DFT results

We ran DFT-r2SCAN on Pt incorporated on the Ga sublattice in beta-gallium oxide [C2/m, monoclinic] (on the Ga site with 6 O neighbours at a mean 2.00 Å, net spin 0 μB at charge +1 and 1 μB at charge 0) (remark: from an extrapolated curve; such values missed their lab check) and found that its E(q = 0, Req of q = +1) − E(q = 0, Req of q = 0) is 1.33 eV and its mean number of phonons emitted (Huang–Rhys factor) on relaxing in charge state 0 from the charge +1 geometry is 30.
We ran ωB97M-V//ωB97X-D3(BJ) on the gas-phase oxidative addition Ru(chd)(CO)2 + H2O → RuH(chd)(OH)(CO)2 (chd: 1,3-cyclohexadiene) (remark: this method missed its lab check on activation energies; part of the path wasn't followed, so the barrier may be higher) and found that its singlet TS enthalpy relative to isolated reactants (T = 298 K) is 96.1 kJ mol⁻¹.
We ran rev-vdW-DF2 on the reaction cyclo[CH2CH2CH2CH2CHCH]* → cyclo[CH2CH2CH2CHCHCH]* + H* on Al-terminated Al3Ti(110) (remark: this method missed its lab check) and found that its intrinsic activation energy of the surface step, from the adsorbed reactant is 1.07 eV and its apparent activation energy relative to the gas-phase reactant is 0.48 eV.
We ran PBEsol + Boltzmann transport with a constant relaxation time on Cu5Sn2S7 [C2, monoclinic] (r2SCAN structure, axes b < c < a) (remark: the same calculation in r2SCAN missed its lab check on Hall coefficients for a constant mean free path) and found that its orientation-averaged normal Hall coefficient at 295 K (low field, negative for n-type conduction) is 11.1 ×10⁻¹⁰ m³/C.
When the reaction of adsorbed Al(C2H5)3Br with adsorbed TiBr3 to give adsorbed Al(C2H5)2Br and adsorbed Ti(C2H5)Br3 on Al-terminated γ-TiAl(110) is calculated with harmonic transition-state theory on r2SCAN+rVV10//rev-vdW-DF2 (remark: the same calculation in rev-vdW-DF2 missed its lab check on barriers; the slab's lower magnetic state isn't used), the log10 of the backward rate constant in site⁻¹ s⁻¹ at 300 °C and unit coverages is 2.5.
We ran HSE06 on r2SCAN geometries on a Ga atom (bonded to 5 O; 3.87 Å from the defect) at an O vacancy (charge 0; the missing O was bonded to 2 In and 1 Ga; nearest metals Ga at 1.6 Å, In at 1.9 Å, In at 2.4 Å, Ga at 3.0 Å and Ga at 3.4 Å) in indium gallium oxide (amorphous, 1 In per 2 Ga) (remark: such values missed their lab check; a learned potential made the glass) and found that its ⁷¹Ga C_Q is -16.3 MHz.
When the reaction TiCpCl3* → TiCpCl2* + Cl* on Si-terminated C49-TiSi2(021) (axes a < c < b) is calculated with RPBE//rev-vdW-DF2 (remark: DFT didn't follow the whole path; the reactant is unbound in this method, so this means little), the intrinsic activation energy of the surface step, from the adsorbed reactant is 0.19 eV.
When dissociation of adsorbed CH2CHCH into adsorbed CHCHCH and an adsorbed H atom on Si-terminated IrSi(011) (axes b < a < c) is calculated with RPBE//rev-vdW-DF2 (remark: not checked against measurements), the ΔE of reaction with adsorbates at infinite separation is 0.19 eV.
We ran r2SCAN+rVV10 on the reaction O-H* + BCl3 → O-BCl2* + HCl (first ligand exchange) on amorphous InGaZnO4 with a surface OH density of 6.9 nm⁻² (1.16 nm² cell) (remark: not checked against measurements; includes a rearrangement of the surface; one patch of a glass that a learned potential made; other bonds change too) and found that its ΔE_ads of the pre-reaction complex (negative when bound) is -2.42 eV.
We ran r2SCAN+rVV10//rev-vdW-DF2 on cyclo[CH(SiCl)CHCHCHCH]* → Cp(ads) + SiCl* on the Si-terminated (111) surface of NiSi2 (remark: not checked against measurements) and found that its ΔE of reaction with adsorbates at infinite separation is 0.46 eV.
We ran HSE06 (partly with r2SCAN force constants) + T-matrix and Boltzmann transport on Se at a substitutional site in diamond-cubic germanium [Fd-3m, cubic] (neutral) (remark: the same calculation in r2SCAN missed its lab check; rough, as its electronic state depends on the k-points; the force constants are rough) and found that its critical defect concentration for a 10% drop in κL at 300 K is 9.3e+18 cm⁻³ and its critical defect concentration for a 50% drop in κL at 300 K is 1.5e+20 cm⁻³.
When LiCaPb [P-6m2, hexagonal] (r2SCAN structure) is calculated with DFT-HSE06, the Fermi velocity averaged over the Fermi surface is 5.41 ×10⁵ m/s.
When La-substituted wurtzite GaN (8.33% cation-site substitution) (stress-free, one quasi-random Ga44La4N48 cell) is calculated with DFT-HSE06 (remark: the same calculation in r2SCAN+rVV10 missed its lab check), the high-frequency dielectric constant perpendicular to the c axis is 5.43 and the high-frequency dielectric constant parallel to the c axis is 5.54.
We ran r2SCAN+rVV10 on HNMe2 adsorbed on TiN(111), with a full layer of O in the places of the next N, and H on one O in three (coverage 1.08 per nm², intact) (remark: an idealized termination; at best metastable, as a reacted form is lower in r2SCAN+rVV10) and found that its total Bader charge summed over the adsorbate atoms, net of nuclear charge is 0.18 e and its ΔΦ_ads is -1.17 eV.
We ran HSE06 ΔSCF on a Si atom (bonded to 1 H at 1.53 Å, 1 O at 1.72 Å and 3 Si at 2.33 to 2.50 Å; bonded to the added H; 0.4 Å into the Si from the interface) at interstitial H (charge -1; 0.5 Å into the amorphous SiO2 from the interface) in a stack of SiO2/Si(111) interface (remark: atoms' shifts narrowly missed their lab check; one small model of the interface; the frozen core made Si's shifts 12% too large in test molecules) and found that its ΔBE(Si 2p) vs. the interior mean of defect-free Si is 0.02 eV.
When BaTiO3 perovskite ((001) film at -3% biaxial strain, space group P4mm, pseudocubic axes a ≤ b, single domain at 0 K and fixed strain) is calculated with r2SCAN+rVV10 with PBEsol's Born charges and ε∞ (remark: this method missed its lab check; the cell is polar, so this may be a frozen ferroelectric's response), the mean static relative permittivity is 67.6, the out-of-plane static κ is 18.9, the total (electronic + ionic) dielectric constant along a is 92.0, the static dielectric tensor component εbb is 92.0 and the εc(0) is 18.9.
We ran r2SCAN+rVV10 on the reaction N-H* + HfCp2Me2 → N-Hf(C5H5)2Me* + CH4 (HfCp2Me2 = bis(cyclopentadienyl)dimethylhafnium) at a full inhibitor layer of acetylacetone (enol) (bound by Hacac + NH2* → C5H7O2* + NH3; 3.4 per nm²) on amorphous Si3N4 with 4.3 NH2 and 4.3 NH per nm² (1.16 nm² cell) (remark: not checked against measurements; from a constrained structure, not a true saddle; its edge-sharing tetrahedra may be unusually reactive; one patch of a glass that a learned potential made; the slab has a lower form) and found that its ETS − E(separated reactants) is 7.35 eV, its reaction barrier from the adsorbed state is 8.10 eV and its ΔETS = ETS(with inhibitor) − ETS(without inhibitor), best site on each surface is 7.28 eV.
We ran PBEsol ΔSCF on r2SCAN+rVV10 geometries on an F atom (in CF; bonded to C) of reacted CF2 (split into CF (on Al) and F (on Al)) on clean (111) surface of aluminum (coverage 0.91 per nm²) (remark: its lab check passed, but had no case like this; other products may be lower) and found that its F 1s BE (vs. EF, one-point calibration to experiment) is 685.22 eV.
When an In atom (bonded to 6 O; 3.87 Å from the defect) at an O vacancy (charge +2; the missing O was bonded to 2 In and 1 Ga; nearest metals Ga at 2.5 Å, In at 2.5 Å, In at 2.6 Å, Ga at 2.7 Å and In at 3.4 Å) in indium gallium oxide (amorphous, 1 In per 1 Ga) is calculated with LAK on r2SCAN geometries (remark: such values missed their lab check, which had only other elements; a learned potential made the glass), the ¹¹⁵In NMR quadrupolar coupling parameter C_Q is 93 MHz.
When the reaction Mo(C6H6)2 → C12H11Mo* + H* (by C-H scission) on bare ruthenium(0001) (1.01 nm² cell, gas at 10 Pa) is calculated with transition-state theory on rev-vdW-DF2//r2SCAN+rVV10 (remark: this method missed its lab check on sticking probabilities; a structure isn't fully relaxed; crowded by its periodic images), the log10 of the reaction probability at 250 °C is 0.0.
When the gas-phase ion-pair formation e⁻ + Fe(CO)3(SMe2) → Fe(CO)3⁻ + Me2S⁺ + e⁻ is calculated with PBE0-D3(BJ)//ωB97X-D3(BJ) (remark: not checked against measurements; a ground state's spin is unsure), the thermodynamic threshold (T = 0 K) is 8.14 eV.
We ran HSE06-D3(BJ)//r2SCAN+rVV10 on the reaction SiCl2(g) → SiCl2* (addition to dangling bonds; the Si atom bridges the two sites) at an atom of a step's edge and a top atom bonded to it (bare Si and bare C) on otherwise H-covered 4H-SiC(000-1) with bilayer steps (2.62 nm² cell) (remark: not checked against measurements; one of the step's bonds has already formed) and found that its adsorption energy of the reactant before it reacts (negative values mean binding) is -2.06 eV.
We ran HSE06 on r2SCAN geometries on an O atom (bonded to 3 In and 1 Zn at 1.92 to 2.27 Å) in amorphous oxide with a metal composition of In:Ga:Zn = 2:1:2 (defect-free, quenched sample 4) (remark: such values missed their lab check; a learned potential made the glass) and found that its ¹⁷O C_Q is 1.35 MHz.
When the third intermediate in the aqueous cleavage of the Si-N bond of Si(NH2)3-NH2 (a cluster model of silicon nitride) by water (helped by H2SO4) (3 further explicit waters, etchant at 1 mol/L, its parts already together, associative path; at this point: adduct) is calculated with ωB97M-V/SMD//B3LYP-D4, the Si-N Wiberg bond order (bond to the leaving group) is 0.48, the IAO partial charge of the central Si is 1.76 e, the charge of the departing N atom in the intrinsic atomic orbital basis is -0.77 e and the Si–O Wiberg index for the newly created bond is 0.76.